We ran PET-OMat-S (machine-learned potential) on PtS in P42/mmc and found that its C44 is 31.86 GPa, its Poisson's ratio νH in the Hill approximation is 0.363, its longitudinal acoustic velocity (polycrystalline average) is 3.985 km/s, its S-wave velocity of the polycrystalline material is 1.849 km/s and its θD^el is 232.2 K.
When CdTe in Fm-3m (keeping the SnTe lattice) is calculated with DFT (PBEsol), the C44 is 14.51 GPa, the Poisson's ratio νH in the Hill approximation is 0.285, the longitudinal acoustic velocity (polycrystalline average) is 2.622 km/s, the S-wave velocity of the polycrystalline material is 1.438 km/s and the θD^el is 151.8 K. In experiments on unstrained CdTe (F-43m), the longitudinal speed of sound is 3.08 km/s and the Debye temperature is 164 K (from elastic constants). In experiments on unstrained CdTe (zincblende, F-43m), the Poisson's ratio is 0.41 and the transverse speed of sound is 1.7 km/s (300 K).
When Y4AlN5 in R-3m is calculated with SevenNet-l3i5 (machine-learned potential), the C44 is 95.00 GPa, the Poisson's ratio νH in the Hill approximation is 0.302, the longitudinal acoustic velocity (polycrystalline average) is 6.962 km/s, the S-wave velocity of the polycrystalline material is 3.706 km/s and the θD^el is 516.6 K.
When In2GaP3 in I-4m2 is calculated with PET-OMat-S+D3(BJ) (machine-learned potential), the C44 is 47.32 GPa, the Poisson's ratio νH in the Hill approximation is 0.283, the empirically predicted hardness HV is 5.334 GPa, the longitudinal acoustic velocity (polycrystalline average) is 5.048 km/s, the S-wave velocity of the polycrystalline material is 2.776 km/s and the θD^el is 320.8 K.
We ran DFT (PBE) on Pd in Fm-3m and found that its C44 is 75.13 GPa. In the lab, Pd (Fm-3m) shows a C44 of 72 GPa (cubic, single crystal, 298 K, adiabatic).
When Ga4PAs2Sb in P3m1 is calculated with MACE-MPA-0+D3(BJ) (machine-learned potential), the C44 is 29.47 GPa, the Poisson's ratio νH in the Hill approximation is 0.294, the empirically predicted hardness HV is 5.015 GPa, the longitudinal acoustic velocity (polycrystalline average) is 4.723 km/s, the S-wave velocity of the polycrystalline material is 2.552 km/s and the θD^el is 295.3 K.
We ran rigid-ion Morse (force field) on Zn2SnGeO6 in R3 and found that its C44 is 47.17 GPa, its Poisson's ratio νH in the Hill approximation is 0.310, its longitudinal acoustic velocity (polycrystalline average) is 6.264 km/s, its S-wave velocity of the polycrystalline material is 3.287 km/s and its θD^el is 500.6 K.
We ran DFT (PBEsol) on ScLuO3 in P3m1 and found that its C44 is 93.86 GPa, its Poisson's ratio νH in the Hill approximation is 0.394, its longitudinal acoustic velocity (polycrystalline average) is 5.386 km/s, its S-wave velocity of the polycrystalline material is 2.255 km/s and its θD^el is 336.0 K.
We ran PET-MAD-S 1.6+D3(BJ) (machine-learned potential) on Ag4ClI3 in P3m1 and found that its C44 is 5.11 GPa.
We ran PET-OMAD-S (machine-learned potential) on Ir2GaSn in P-6m2 and found that its C44 is 105.0 GPa and its Poisson's ratio νH in the Hill approximation is 0.391.
When ordered HgS0.5Se0.5 in P63mc is calculated with DFT (PBE) (remark: doubtful), the C44 is 12.26 GPa, the Poisson's ratio νH in the Hill approximation is 0.360, the longitudinal acoustic velocity (polycrystalline average) is 2.958 km/s, the S-wave velocity of the polycrystalline material is 1.384 km/s and the θD^el is 151.1 K.
When Bi2NiAlO6 in R3 is calculated with PET-OMat-S (machine-learned potential), the C44 is 59.14 GPa, the Poisson's ratio νH in the Hill approximation is 0.271, the longitudinal acoustic velocity (polycrystalline average) is 4.874 km/s, the S-wave velocity of the polycrystalline material is 2.733 km/s and the θD^el is 393.7 K.